Simulation summary

We ran HSE06 on r2SCAN geometries on an O atom (bonded to 1 In, 1 Ga and 2 Zn; 2.56 Å from the defect) at an O vacancy (charge +2; the missing O was bonded to 2 In, 1 Ga and 1 Zn; nearest metals Ga at 2.1 Å, Zn at 2.4 Å, In at 2.4 Å, In at 2.6 Å and Ga at 3.2 Å) in a-In–Ga–Zn–O with cation ratio In:Ga:Zn = 2:1:2 (remark: such values missed their lab check; a learned potential made the glass) and found that its C_Q (e²qQ/h) of ¹⁷O is 1.50 MHz.
We ran hybrid DFT (HSE06) on a substitutional N impurity at the O site complexed with H in an interstitial position in alpha-Al$_{2}$O$_{3}$ (charge -1, spin 1/2, about C1 symmetry, nucleus: O with 4 Al at 1.87 to 1.99 Å and 1 H at 2.04 Å, 2.04 Å from the atom with the most spin) (remark: this charge is never the stable one) and found that its PAW-sphere p spin population of the atom is 0.042 electrons.
We ran transition-state theory on rev-vdW-DF2//r2SCAN+rVV10 on the reaction Hf(NO3)4 → HfN4O12* (with its ring open) at a full inhibitor layer of acetic acid (bound by AcOH → C2H3O2* + ½ H2; 7.6 per nm²) on pristine Ru(0001) (1.57 nm² cell, gas at 10 Pa) (remark: not checked against measurements; an inhibitor lifts off the surface, over an unknown barrier; includes a rearrangement of the surface; the adsorbed precursor is ionized, so this holds only at about one per cell; the inhibitors move aside, over an unknown barrier; with estimated vibrations) and found that its Arrhenius activation energy at 250 °C, relative to the adsorbed state is 0.58 eV and its log10 of the forward rate constant from the adsorbed state (s⁻¹) at 250 °C is 6.4.
We ran DFT (r2SCAN) on O interstitial in 5:1:6 (In:Ga:Zn) amorphous In-Ga-Zn oxide (charge 0, as a peroxide ion, with O bonded to Zn at 1.97 Å, Zn at 1.99 Å, and O bonded to In at 2.15 Å, In at 2.24 Å) (remark: a learned potential made the glass) and found that its d_O–O is 1.482 angstrom, its wavenumber of the highest harmonic normal mode of the defect in a frozen host is 892 cm^-1 and its mean atoms-in-molecules (AIM) charge of that oxygen is -0.70 e.
We ran B2GP-PLYP-D3(BJ)//ωB97X-D3(BJ) on the gas-phase ion-pair formation e⁻ + LaCl2(NHMe) → LaCl(NHMe)⁺ + Cl⁻ + e⁻ (remark: not checked against measurements) and found that its thermochemical threshold E$_{th}$(0 K) is 7.14 eV.
When Ge–O bond scission in Ge(OH)$_{3}$-OGe(OH)$_{3}$, a molecular model of GeO$_{2}$, via acidic hydrolysis with H$_{3}$O⁺ in water (3 further explicit waters, etchant at 1 mol/L, associative path) is calculated with ωB97M-V/SMD//B3LYP-D4 (remark: this method missed its lab check; probably too high, as the hydronium must stay beside the bond), the ΔG$_{RC}$ relative to isolated reactants (T = 25 °C) is 28.6 kJ mol⁻¹, the Gibbs energy change from the separated reactants to the first intermediate (adduct) at 25 °C is 50.3 kJ mol⁻¹, the ΔG(IM2) relative to isolated reactants (adduct, T = 25 °C) is 46.8 kJ mol⁻¹, the ΔG‡ for H transfer via TS3 measured from the separated reactants at 25 °C is 54.9 kJ mol⁻¹, the relative free energy ΔG of the adduct INT3 at 25 °C with the separated reactants as reference is 50.2 kJ mol⁻¹ and the free energy of the Ge–O bond-breaking transition state TS4 relative to the isolated reactants at 25 °C is 50.2 kJ mol⁻¹.
We ran DFT (PBEsol) on monoclinic (P21/c) ZrO2 with Zn on 3.12% of the cation sites and W on 3.12% of the cation sites (stress-free, one quasi-random Zr30ZnWO64 cell) (remark: not checked against measurements) and found that its calculated bandgap energy (counting any defect levels) is 2.37 eV.
When the reaction SiH3* → SiH2* + H* (decomposition of an adsorbed fragment; the group's H moves to a surface Si atom that is three or more bonds from its site, and its Si atom bonds to a surface Si atom that is two bonds from its site) at the two atoms of one dimer (Si-SiH3 and Si-H) on otherwise adsorbate-free Si(001) 2×1 surface with one C atom in the subsurface directly under the adsorption site (2.36 nm² cell) is calculated with HSE06-D3(BJ)//r2SCAN+rVV10 (remark: not checked against measurements; a state with two lone dangling bonds may have a lower, spin-polarized form), the reaction energy, E(products) − E(reactants) is -1.20 eV.
When (111) cleavage with Se replacing Al atoms at the fracture plane in Al in Fm-3m (3.63 Se per nm² or 1 per 4 primitive cells of the plane, neutral cell, cut between atomic planes 2.30 Å apart, with Se on the relaxed surface after cleaving) is calculated with DFT (r2SCAN), the E$_{vac}$ − E$_{F}$ (of the face with Se) is 4.58 eV.
When the initial uptake of tricarbonyl(trimethylenemethane)ruthenium after the inhibitor aniline (100 Pa; a full layer wherever it stays) on bare Ru(0001) versus amorphous SiO2 with 4.1 F per nm² (precursor at 10 Pa) is calculated with transition-state theory on optB88-vdW//r2SCAN+rVV10 (no better than guessing on published processes) (remark: r2SCAN+rVV10 missed its lab check on sticking probabilities; first steps on ideal surfaces, not a film's selectivity; one patch of a glass that a learned potential made; the slab has a lower form; this approach missed its lab check on selectivity; uptake on Ru(0001) may be too high; uptake on fluorinated SiO2 may be too low), the log10 of the uptake rate on Ru(0001) over that on fluorinated SiO2 (150 °C) is 19.2, the log10 of the uptake rate on Ru(0001) over that on fluorinated SiO2 (250 °C) is 16.2 and the log10 of the uptake rate on Ru(0001) over that on fluorinated SiO2 (350 °C) is 14.2.
When As on Te's site in 2H-MoTe2 in P63/mmc is calculated with r2SCAN+rVV10, the number of unpaired electrons (q = 0) is 1, the number of unpaired electrons (q = -1) is 0.0 and the As site-projected magnetic moment inside the PAW augmentation sphere, defect charge 0 is 0.08 Bohr magnetons.
When the reaction Mo(Cp)* + H* → Mo* + CpH* on Si-terminated Mo3Si(110) is calculated with harmonic transition-state theory on r2SCAN+rVV10//rev-vdW-DF2 (remark: the same calculation in rev-vdW-DF2 missed its lab check on barriers; a lower minimum lies just before the saddle; only an estimate, as no saddle converged), the log10(k$_{f}$/s⁻¹) at 200 °C, per site at unit coverages is -18.3, the log10(k$_{f}$/s⁻¹) at 300 °C, per site at unit coverages is -12.7 and the log10(k$_{f}$/s⁻¹) at 400 °C, per site at unit coverages is -8.7.